NH4Ni(HCO2)Cl2 (space group C2/c) | r²SCAN+U+rVV10 | modulus of rigidity (G) 10.7 GPa | Young's modulus 28.5 GPa | Poisson ratio 0.33 | crystallographic density Dx 2.36 g/cm³ | bulk modulus of elasticity 20.4 GPa | elastic anisotropy index Aᵁ 4.0
Rb3TaS4 (space group No. 62) | r²SCAN+rVV10 | number of electrons in occupied 4p states per Rb atom 6.0 | normalized first moment of the occupied Rb 4p projected density of states about the VBM -9.91 eV | number of electrons in occupied 5d states per Ta atom 3.7 | number of electrons in occupied 3p states per S atom 4.9 | normalized first moment of the occupied S 3p projected density of states about the VBM -1.34 eV
Ba2Mg4Ge3Bi (space group No. 115) | r2SCAN | size of the Bi NMR quadrupolar coupling CQ 591 MHz | position of the highest-frequency peak in the bismuth NQR spectrum 98.5 MHz
Mg2PH (space group R-3m) | r2SCAN | formation energy -0.55 eV per atom
FrBa2Zn2F9 (space group R3m) | r2SCAN | energy separation between the two highest valence bands 0.00 eV
La18Co28In3 (space group No. 139) | r2SCAN | density of states at the Fermi level 0.61 per eV per atom
CoFeN2 (space group No. 160) | r2SCAN | ε1 at 633 nm 0.23 | Im(ε) at 633 nm 22
ScPd5S (space group No. 123) | r2SCAN | density of states at the Fermi level 0.55 per eV per atom
PdCuGe (space group No. 12) | r2SCAN | B0 132 GPa
Ac3MnGa2O9 (space group No. 12) | r²SCAN+U | magnetic polarization J 0.25 T
hcp Y (space group No. 194) | r2SCAN | plasma frequency 3.07 eV | r.m.s. Fermi speed 3.75 ×10⁵ m/s | ρ0λ product 20.5 ×10⁻¹⁶ Ω m² | lowest free-carrier plasma energy 2.74 eV | largest principal value of ωp 3.63 eV | figure of merit ρλ along the optimal transport axis 15.2 ×10⁻¹⁶ Ω m²
Nb12In3Al (space group Pmmm) | r2SCAN | plasma frequency 3.17 eV | r.m.s. Fermi speed 2.19 ×10⁵ m/s | ρ0λ product 11.9 ×10⁻¹⁶ Ω m² | lowest free-carrier plasma energy 3.09 eV | largest principal value of ωp 3.26 eV | figure of merit ρλ along the optimal transport axis 11.3 ×10⁻¹⁶ Ω m²
ZrCuAs2 (space group No. 139) | r2SCAN | number of electrons in occupied 4p states per As atom 3.7 | DOS-weighted average of E − EF over occupied As 4p states -4.55 eV
InAl2SnS6 (space group No. 15) | r2SCAN | elastic stiffness C11 105 GPa | elastic stiffness C12 42.6 GPa | elastic stiffness C13 44.7 GPa | elastic stiffness C22 90.9 GPa | elastic stiffness C23 52.9 GPa | elastic stiffness C33 107 GPa
LaYRuCu (space group No. 216) | r2SCAN | elastic stiffness C11 127 GPa | elastic stiffness C12 64.7 GPa | elastic stiffness C44 21.3 GPa
YScS2 (space group R-3m) | r2SCAN | volume per atom 19.4 Å³/atom